Calculated properties

| crystal | space group | case | method | remark | result |
|---|---|---|---|---|---|
| restructured bare (0001) surface of β-Si₃N₄ following adsorption of 5.3 chlorine atoms per square nanometer | - | reaction 1/2 Cl2(g) → Cl(surface), lateral cell area of 1.50 nm² | r2SCAN+rVV10 | not checked against measurements; a rebuilt layer, which a real surface needn't reach; its edge-sharing tetrahedra may be unusually reactive | ΔEr averaged over coverage from 0 to this value -2.43 eV; mean reaction energy between 4.0 nm⁻² and this coverage -2.17 eV |
| fifth intermediate in the aqueous cleavage of the Si-N bond of Si(NH2)2(OH)-NHSiH3 (a cluster model of silicon nitride) by water | - | 6 further explicit waters, in pure water, associative path; at this point: adduct | ωB97M-V/SMD//B3LYP-D4 | - | WBI of the Si–N bond to the leaving group 0.40; q_IAO(central Si) 1.75 e; net atomic charge of the leaving N from IAO population analysis -0.93 e |
| monoclinic HfO₂ | P2₁/c, no. 14 | Y-on-Hf substitution complexed with an interstitial Li atom, charge +1, spin 1/2, about C1 symmetry, nucleus: O with 3 Hf at 2.03 to 2.18 Å, 2.75 Å from the atom with the most spin | r2SCAN on HSE06 geometries | a lower, rearranged state exists | atomic spin population (Voronoi partitioning) 0.063 electrons |
| Si | - | interstitial F atom complexed with an interstitial O atom, μ_tot(q = 0) = 1 μB, μ_tot(q = -1) = 0 μB, q = 0 in a metastable atomic configuration | DD-r2SCAN | one charge is never the lowest (negative U) | total mass-weighted distortion ΔQ (0/-1) 1.99 amu^½ Å; peak atomic displacement for the 0/-1 charge-state pair 0.21 Å |
| V_Si near the interface of Si₀.₅Ge₀.₅ grown pseudomorphically on Si(001) | - | 7.5 Å deep on the Si side of interface 1, 4 Si bonds at the site | DFT-HSE06 | one site in one model; this method missed its lab check | Hubbard U of the defect level, U_eff, with q = +1 as the middle charge state 0.05 eV; Hubbard U of the defect level, U_eff, with q = 0 as the middle charge state 0.59 eV; Hubbard U of the defect level, U_eff, with q = -1 as the middle charge state 0.13 eV |
| amorphous ternary oxide containing indium and gallium in a mole ratio of 2 to 1 | - | In atom (bonded to 6 O at 2.13 to 2.48 Å), quenched structure 6, no defects | HSE06 on r2SCAN geometries | such values missed their lab check, which had only other elements; a learned potential made the glass | nuclear quadrupole interaction constant C_Q(¹¹⁵In) 255 MHz |
| adsorbate-free Al(111) surface | - | ordered monolayer of the amine C18H39N (R-NH2 → RNH2*, R = octadecyl), areal density 4.84 nm⁻², 1-molecule supercell | r2SCAN+rVV10 on rev-vdW-DF2 geometries | not checked against measurements | φ (uncoated substrate) 4.21 eV |
| the reaction Ta(N(CH3)2)2* → Ta(N(CH3)2)* + N(CH3)2* on Al-terminated Al3Ta(110) precovered with 17.2 Al per nm² | - | 1.4 nm² cell | optB88-vdW//rev-vdW-DF2 | the same calculation in rev-vdW-DF2 missed its lab check on clean surfaces' barriers; a lower path, on which other bonds change too, may exist | activation barrier relative to the adsorbed reactant 0.86 eV |
| amorphous oxide with a metal composition of In:Ga:Zn = 5:1:6 | - | Zn atom (bonded to 4 O; 2.31 Å from the defect) at interstitial H (charge -1; as a hydroxyl; nearest metals Zn at 2.3 Å, Zn at 2.6 Å, In at 2.7 Å, In at 2.9 Å and In at 2.9 Å) | HSE06 on r2SCAN geometries | such values missed their lab check; a learned potential made the glass; it may ionize in a larger cell; metals trap two of the electrons, and in HSE06 such forms are almost never as stable as charge +1; includes a lasting rearrangement of the glass | nuclear quadrupole coupling constant C_Q of ⁶⁷Zn -18.3 MHz |
| amorphous ternary oxide containing indium and zinc in a mole ratio of 1 to 1 | - | Zn atom (bonded to 4 O at 1.89 to 2.09 Å), quenched structure 7, no defects | DFT-r2SCAN | such values missed their lab check; a learned potential made the glass | nuclear quadrupole coupling constant C_Q of ⁶⁷Zn 28.0 MHz; η (EFG) 0.78 |
| monoclinic ZrO₂ | P2₁/c, no. 14 | Cl-on-O substitution complexed with a F-on-O substitution, charge +1, spin 1/2, on the O site with 3 Zr at a mean 2.09 Å and the O site with 3 Zr at a mean 2.09 Å, about C1 symmetry, nucleus: Zr with 5 O at 2.11 to 2.21 Å, 1 F at 2.30 Å and 1 Cl at 2.45 Å, with the most spin | PBEsol on HSE06 geometries | hardly checked against measurements for such a metal; the orbital term is left out, and may be large; the isotropic part lacks core polarization | ⁹¹Zr anisotropic hyperfine coupling constant b (A∥ = a + 2b) 10.4 MHz |
| CoAl | Pm-3m, no. 221 | He bound to the Al vacancy, He neighbors: 8 Co + 6 Al, incl. vacancy formation energy, μ(He) from He(g), μ(Al) from elemental Al | PBEsol on rescaled r2SCAN geometries | not checked against measurements; run without spin, though r2SCAN would give the crystal moments | heat of solution without zero-point correction 5.14 eV; ΔE_sol (with r2SCAN ZPE correction) 5.24 eV |